Computed values

Calculations on Cs$_{2}$AgRhF$_{6}$ (Fm$\bar{3}$m, cubic) with PBEsol (remark: doubtful) yield a hole effective mass (harmonic mean over directions) of 7.334 m_0. Calculations on RbKAg$_{2}$Te$_{2}$ (P$\bar{3}$m1, trigonal) with optB88-vdW yield a hole effective mass (harmonic mean over directions) of 0.141 m_0. Calculations on ZnIn$_{2}$GeO$_{6}$ (R$\bar{3}$, rhombohedral) with r2SCAN (remark: doubtful: two programs disagree under PBEsol) yield a hole effective mass (harmonic mean over directions) of 2.900 m_0. With LDA, we obtain for ScTaO$_{4}$ (I4$_{1}$md, tetragonal) a hole effective mass (harmonic mean over directions) of 2.126 m_0. With r²SCAN+D3(BJ), we obtain for ScSb3Se4TeS (Pm) a hole effective mass (harmonic mean over directions) of 0.280 m_0, an ω$_{max}$(Γ) of the simulation cell of 248.8 cm-1 and an energy relative to the composition-weighted average of ScSb$_{3}$Se$_{4}$Te$_{2}$ and ScSb$_{3}$Se$_{4}$S$_{2}$ in their Pm forms of 23.24 meV per atom. With mTASK, we obtain for BaSrSc$_{2}$S$_{6}$ (Cm, monoclinic) a hole effective mass (harmonic mean over directions) of 1.218 m_0. With LDA, we obtain for CdZnAl$_{4}$O$_{8}$ (F$\bar{4}$3m, cubic) (remark: doubtful) a hole effective mass (harmonic mean over directions) of 0.886 m_0. Calculations on MgGaBi (F$\bar{4}$3m, cubic) with WC (remark: doubtful: the gap is so narrow that the bands may be inverted) yield a hole effective mass (harmonic mean over directions) of 0.084 m_0. Calculations on InB$_{4}$NP$_{4}$ (R3m, rhombohedral) with r²SCAN+SOC yield a hole effective mass (harmonic mean over directions) of 0.423 m_0. With r²SCAN+D3(BJ), we obtain for Li$_{2}$LaLuTe$_{4}$ (P2/m, monoclinic) a hole effective mass (harmonic mean over directions) of 0.580 m_0. Calculations on Sc2O2S (P-3m1) with r²SCAN+rVV10 yield a hole effective mass (harmonic mean over directions) of 0.720 m_0. With MN15-L, we obtain for SnPbTi2O6 (I4mm) a hole effective mass (harmonic mean over directions) of 0.659 m_0. With AM05, we obtain for Rb$_{2}$HfBr$_{4}$I$_{2}$ (C2/m, monoclinic) (remark: doubtful) a hole effective mass (harmonic mean over directions) of 2.501 m_0. Calculations on CuAl$_{4}$GaO$_{8}$ (R3m, rhombohedral) with PBEsol (remark: doubtful: two programs disagree under PBEsol) yield a hole effective mass (harmonic mean over directions) of 6.125 m_0. With MS2, we obtain for Ba2ScAsO6 (Fm-3m) (remark: doubtful) a hole effective mass (harmonic mean over directions) of 1.282 m_0. Calculations on Mg2SnGeP4 (I-4) with LDA yield a hole effective mass (harmonic mean over directions) of 0.292 m_0 and an energy relative to the composition-weighted average of MgGeP$_{2}$ and MgSnP$_{2}$ in their I$\bar{4}$2d forms of 3.833 meV per atom. With rSCAN, we obtain for half-Heusler HfRhBi a hole effective mass (harmonic mean over directions) of 0.243 m_0. Calculations on Ba2SrS3 (P-3m1) with rev-vdW-DF2 yield a hole effective mass (harmonic mean over directions) of 0.514 m_0, a G$_{VRH}$ of 29.19 GPa, a VRH-averaged elastic modulus E of 72.21 GPa, a stiffness matrix element C11 of 81.71 GPa and a stiffness matrix element C12 of 23.62 GPa. With r²SCAN+rVV10, we obtain for Pb$_{3}$HgSe$_{3}$Te (R3m, rhombohedral) a hole effective mass (harmonic mean over directions) of 0.682 m_0. With PBEsol, we obtain for NaTaN$_{2}$ (I$\bar{4}$2d, tetragonal) (remark: doubtful) a hole effective mass (harmonic mean over directions) of 1.334 m_0. With N12, we obtain for MgHgS$_{2}$ (R3m, rhombohedral) a hole effective mass (harmonic mean over directions) of 0.368 m_0, a G$_{VRH}$ of 18.46 GPa, a VRH-averaged elastic modulus E of 49.99 GPa, a stiffness matrix element C11 of 90.15 GPa and a stiffness matrix element C12 of 45.89 GPa. Calculations on MgZn4Se5 (I-4m2) with LDA yield a hole effective mass (harmonic mean over directions) of 0.269 m_0. With LMBJ, we obtain for MgGeO3 (P21/m) (remark: doubtful) a hole effective mass (harmonic mean over directions) of 4.195 m_0. Calculations on NaAg$_{4}$Br$_{5}$ (I4/mmm, tetragonal) with r²SCAN+D3(BJ)-ATM yield a hole effective mass (harmonic mean over directions) of 0.727 m_0.